[HSE06] wurtzite GaN (space group P63mc), As on N's site next to Fe on Ga's site, charge 0, spin 5/2, about C3v symmetry, nucleus: Ga with 4 N at 1.94 to 1.97 Å, 4.71 Å from the atom with the most spin: ⁶⁹Ga quadrupolar coupling constant C_Q = 5.96 MHz, EFG asymmetry parameter η = 0.00, atomic spin population (Voronoi partitioning) = 0.004 electrons, s-projected spin magnetization within the atom's PAW sphere = 0.001 electrons, p contribution to the site's PAW-sphere spin magnetisation = 0.003 electrons